crystal  symmetry  case  theory  remark  result
LaNi2In  R-3m  -  DFT (r2SCAN)  -  density of states within about 0.2 eV of the Fermi level 0.710 states/eV per atom; mean Fermi velocity 4.140 10⁵ m/s; energy relative to the Pmma structure 52.56 meV/atom
SbTa5  #189  -  DFT (r2SCAN)  -  density of states within about 0.2 eV of the Fermi level 0.919 states/eV per atom; energy relative to the P2/m structure 248.3 meV/atom
ZnZr4In5  P4/mmm  -  DFT (PBEsol)  -  density of states within about 0.2 eV of the Fermi level 0.590 states/eV per atom
ordered Zr0.5Ti0.5Pd  #123  (001) in-plane biaxial strain of -1%  hybrid DFT (HSE06)  -  density of states within about 0.2 eV of the Fermi level 0.606 states/eV per atom; mean Fermi velocity 5.203 10⁵ m/s
Cu5Ir  #123  -  DFT (r2SCAN)  -  density of states within about 0.2 eV of the Fermi level 0.604 states/eV per atom
rhodium  #166  under an applied pressure of 6 GPa  r2SCAN+rVV10  -  density of states within about 0.2 eV of the Fermi level 1.437 states/eV per atom; mean Fermi velocity 4.220 10⁵ m/s
beta-zirconium monosilicide  #63  +1.5% strain applied along the [100] axis  DFT (PBEsol)  -  density of states within about 0.2 eV of the Fermi level 0.269 states/eV per atom; mean Fermi velocity 4.808 10⁵ m/s; energy relative to the unstrained cell 1.949 meV/atom; uniaxial stress, positive in tension 2.514 GPa
CuGe4Lu2Rh  #38  -3% strain applied along the [010] axis  DFT (r2SCAN)  -  density of states within about 0.2 eV of the Fermi level 0.271 states/eV per atom; energy relative to the unstrained cell 4.366 meV/atom; uniaxial stress, positive in tension -2.401 GPa
EuHg4Sn4Sr  #99  -  DFT (r2SCAN)  doubtful  density of states within about 0.2 eV of the Fermi level 0.300 states/eV per atom
Sc3RuGa2Zn3  P-62m  -  SOGGA  -  density of states within about 0.2 eV of the Fermi level 0.880 states/eV per atom
scandium monotelluride  #194  (0001) in-plane biaxial strain of +1%  hybrid DFT (HSE06)  -  density of states within about 0.2 eV of the Fermi level 0.427 states/eV per atom; energy relative to the unstrained cell 1.314 meV/atom; mean in-plane stress, positive in tension 0.830 GPa
CdCu7  #225  under an applied pressure of 20 GPa  OFR2  -  density of states within about 0.2 eV of the Fermi level 0.291 states/eV per atom
Ag3Cu3La2Sr  #189  -  DFT (r2SCAN)  -  density of states within about 0.2 eV of the Fermi level 0.622 states/eV per atom
AlCuNiSc  #164  -  hybrid DFT (HSE06)  -  density of states within about 0.2 eV of the Fermi level 0.458 states/eV per atom
ordered ZrTa0.5Nb0.5Ge  #71  (001) in-plane biaxial strain of +1.2%  BEEF-vdW  doubtful: the average over energy may be far from the value at the Fermi level itself, and can even change the other way  density of states within about 0.2 eV of the Fermi level 0.504 states/eV per atom
Fe5Ir  Cmmm  at 5 GPa  r2SCAN-L  -  density of states within about 0.2 eV of the Fermi level 0.719 states/eV per atom; spin polarisation near the Fermi level 26.06 %; largest spin moment on one atom 2.603 μB